1. ordered Ga0.4Al0.6P (C2), in the Ga2Al3As5 lattice: PBEsol average distance from each atom to its closest neighbor 2.454 Å, mean distance d_avg of the 4 nearest atoms from the P site 2.455 Å